Calculated properties

Compound & System & Functional & Remark & Result \\
\hline
a Si dangling bond (backed by two Si and one O) with added Cl near the interface of SiO2 on Si0.75Ge0.25(001) strained to Si & 0.8 Å into the Si0.75Ge0.25 from interface 2 & HISS & one site in one model; the site was built around H, so may be tight; a lower structure may be missing; not checked against measurements & E$_{bind}$ of Cl (isolated-atom reference, positive = stable against loss of the atom), same charge 0 with and without the atom 2.70 eV; Cl binding energy E$_b$ (free-atom reference, E$_F$ at the Si$_{0.75}$Ge$_{0.25}$ VBM, positive = bound) 2.28 eV; Cl binding energy E$_b$ (free-atom reference, positive if bound, E$_F$ at Si$_{0.75}$Ge$_{0.25}$ midgap) 2.70 eV; binding energy with respect to free atomic chlorine for a Fermi level at the Si$_{0.75}$Ge$_{0.25}$ conduction-band edge (positive means favourable) 2.70 eV \\
regular As-As bond with an added Cl atom near the Al$_2$O$_3$/As-terminated In$_{0.5}$Ga$_{0.5}$As(001) interface & at a depth of 1.2 Å in In$_{0.5}$Ga$_{0.5}$As, measured from interface 1 between its upper As-terminated (001) face and Al$_2$O$_3$ & r²SCAN & one site in one model; the passivant doesn't stay bonded at the defect; includes a wider rearrangement of the stack; not checked against measurements & E$_{bind}$ of Cl (isolated-atom reference, positive = stable against loss of the atom), same charge 0 with and without the atom 3.13 eV; Cl binding energy E$_b$ (free-atom reference, E$_F$ at the In$_{0.5}$Ga$_{0.5}$As VBM, positive = bound) 3.17 eV; Cl binding energy E$_b$ (free-atom reference, positive if bound, E$_F$ at In$_{0.5}$Ga$_{0.5}$As midgap) 3.26 eV; binding energy with respect to free atomic chlorine for a Fermi level at the In$_{0.5}$Ga$_{0.5}$As conduction-band edge (positive means favourable) 3.36 eV \\